Simulation summary

With PET-OMAD-S (machine-learned potential), we obtain for cubic In4Sb3P (space group P-43m) a Voigt–Reuss–Hill shear modulus of 19.66 GPa, an aggregate Young's modulus Y (VRH) of 51.79 GPa, a Γ-point frequency of the computational cell's topmost phonon branch of 277.2 cm^-1, an enthalpy of mixing ΔH_mix from the F-43m end members InP and InSb of 28.14 meV atom⁻¹, a Poisson's ratio (Voigt–Reuss–Hill average) of 0.317 and a Vickers hardness HV from an empirical formula of 2.968 GPa.

With PET-MAD-S 1.6 (machine-learned potential), we obtain for hexagonal SrNaSb (space group P-62m) a Voigt–Reuss–Hill shear modulus of 22.67 GPa, an aggregate Young's modulus Y (VRH) of 54.26 GPa, a single-crystal elastic constant C11 of 53.98 GPa, a single-crystal elastic constant C12 of 14.66 GPa, a single-crystal elastic constant C13 of 16.10 GPa and a single-crystal elastic constant C33 of 68.73 GPa.

Calculations on CaZnO2 (space group I41/amd) with SevenNet-0 (machine-learned potential) yield a Voigt–Reuss–Hill shear modulus of 48.15 GPa, an aggregate Young's modulus Y (VRH) of 127.3 GPa, a single-crystal elastic constant C11 of 165.7 GPa, a single-crystal elastic constant C12 of 62.49 GPa, a single-crystal elastic constant C13 of 98.60 GPa and a single-crystal elastic constant C33 of 271.8 GPa.

With MACE-MPA-0 (machine-learned potential), we obtain for tetragonal AgCo2Mo (space group P4/mmm) a Voigt–Reuss–Hill shear modulus of 70.55 GPa, an aggregate Young's modulus Y (VRH) of 187.1 GPa, a single-crystal elastic constant C11 of 250.2 GPa, a single-crystal elastic constant C12 of 97.60 GPa, a single-crystal elastic constant C13 of 173.8 GPa and a single-crystal elastic constant C33 of 266.3 GPa.

Calculations on face-centered cubic technetium with PET-OMAD-S (machine-learned potential) yield a Voigt–Reuss–Hill shear modulus of 98.40 GPa, an aggregate Young's modulus Y (VRH) of 262.8 GPa, a single-crystal elastic constant C11 of 349.1 GPa, a single-crystal elastic constant C12 of 225.0 GPa, a single-crystal elastic constant C44 of 134.1 GPa and a Poisson's ratio (Voigt–Reuss–Hill average) of 0.336. In experiments on Tc (hcp, P63/mmc), the shear modulus is 124 GPa (polycrystal, 78 K), the Young's modulus is 322 GPa and the Poisson's ratio is 0.31.

Calculations on CaPbTe2 (space group P4/mmm) with PBEsol yield a Voigt–Reuss–Hill shear modulus of 23.59 GPa, an aggregate Young's modulus Y (VRH) of 59.74 GPa, a Γ-point frequency of the computational cell's topmost phonon branch of 155.6 cm^-1, a Poisson's ratio (Voigt–Reuss–Hill average) of 0.266, a longitudinal wave speed cL in a polycrystal of 3.402 km/s and a transverse wave speed cT in a polycrystalline solid of 1.921 km/s.

Calculations on CuAu-ordered InGaP2 (space group P-4m2) with PBEsol yield a Voigt–Reuss–Hill shear modulus of 40.36 GPa, an aggregate Young's modulus Y (VRH) of 102.8 GPa, a single-crystal elastic constant C11 of 136.7 GPa, a single-crystal elastic constant C12 of 31.40 GPa and a single-crystal elastic constant C13 of 57.47 GPa.

With PET-OMat-S+D3(BJ) (machine-learned potential), we obtain for GaAl2SbP2 (space group P3m1) a Voigt–Reuss–Hill shear modulus of 32.53 GPa, an aggregate Young's modulus Y (VRH) of 84.19 GPa, a single-crystal elastic constant C11 of 112.5 GPa, a single-crystal elastic constant C12 of 41.09 GPa, a single-crystal elastic constant C13 of 42.37 GPa and a single-crystal elastic constant C33 of 139.4 GPa.

Calculations on CdZnTe2 (space group P-4m2) with PET-OMAD-S (machine-learned potential) yield a Voigt–Reuss–Hill shear modulus of 18.05 GPa, an aggregate Young's modulus Y (VRH) of 47.45 GPa, a single-crystal elastic constant C11 of 70.80 GPa, a single-crystal elastic constant C12 of 20.09 GPa, a single-crystal elastic constant C13 of 35.76 GPa and a single-crystal elastic constant C33 of 59.38 GPa.

With PET-OMat-S (machine-learned potential), we obtain for delafossite RhCuO2 (space group R-3m) a Voigt–Reuss–Hill shear modulus of 32.20 GPa, an aggregate Young's modulus Y (VRH) of 90.40 GPa, a single-crystal elastic constant C11 of 199.5 GPa, a single-crystal elastic constant C12 of 92.56 GPa, a single-crystal elastic constant C13 of 138.0 GPa and a single-crystal elastic constant C33 of 371.7 GPa.

With EAM (force field), we obtain for PtAl4 (space group I4/mmm) a Voigt–Reuss–Hill shear modulus of 39.70 GPa, an aggregate Young's modulus Y (VRH) of 105.6 GPa, a single-crystal elastic constant C11 of 179.5 GPa, a single-crystal elastic constant C12 of 75.93 GPa, a single-crystal elastic constant C13 of 79.96 GPa and a single-crystal elastic constant C33 of 119.3 GPa.

Calculations on trigonal AlSrSiH (space group P3m1) with PBEsol yield a Voigt–Reuss–Hill shear modulus of 43.76 GPa, an aggregate Young's modulus Y (VRH) of 103.7 GPa, a single-crystal elastic constant C11 of 153.0 GPa, a single-crystal elastic constant C12 of 42.31 GPa and a single-crystal elastic constant C13 of 25.31 GPa.